compound & symmetry & case & functional & remark & result \\
\hline
monoclinic SnPt$_2$S$_2$Te$_2$Se$_2$ & Cm & - & r²SCAN+D3(BJ) & - & mean interatomic distance between selenium and its 3 nearest neighbouring atoms 2.553 Å; mean interatomic distance between tellurium and its 3 nearest neighbouring atoms 2.697 Å \\
rhombohedral Hf$_2$GaN (hafnium gallium nitride) & R$\bar{3}$m & - & PET-OMat-S (machine-learned potential) & - & compression modulus 151 GPa \\
cubic CaCdAgIn intermetallic & F$\bar{4}$3m & - & MS1 & - & V/N 22.7 Å³/atom \\
NbVO5 & P4/nmm & at 9 GPa & PBEsol & - & lowest Γ-point phonon frequency excluding acoustic modes (imaginary reported as negative) -118.1 cm^-1 \\
ZnTi2Mo & P4/mmm & - & r2SCAN & - & electron-phonon resistivity at 300 K 32.8 μΩ-cm \\
cubic PbSi$_7$C$_8$ & F$\bar{4}$3m & - & HSE12 & - & calculated E$_g$^dir 2.560 eV \\
orthorhombic TiGe (titanium germanide) & Imm2 & constrained to the SnGe lattice & r2SCAN & - & lowest Γ-point phonon frequency excluding acoustic modes (imaginary reported as negative) -53.94 cm^-1 \\
tetragonal ordered Ta$_{0.5}$Nb$_{0.5}$Ir$_2$Al$_3$ & I4/mmm & - & r2SCAN & without LO-TO splitting & maximum zone-center phonon frequency (no LO-TO splitting) 440 cm^-1 \\